Q: What does r2SCAN give for Ge₂Sb (space group No. 166)?
A: The calculated density is 5.25 g/cm^3, the decomposition energy ΔE_d (compound minus competing phases) is 56 meV per atom and the cohesive energy (E_coh) is 3.38 eV atom⁻¹.